Computed values

hydroxylated β-Ga$_2$O$_3$(010) (5.8 terminal OH/nm², 5.8 bridging OH/nm²), C atom (in C2F3O2; bonded to 3 F and C) of the adsorbed product of the step OH* + CF3COOH → O2CCF3* + H2O, coverage 0.73 × 10¹⁴ cm⁻²
functional: r²SCAN+rVV10
remark: the product may have lower forms
shortest C–F bond length: 1.33 Å
longest C–F bond: 1.34 Å
C–C bond length: 1.54 Å
vertical offset Δz from the highest non-H atom of the pre-adsorption surface: 2.0 Å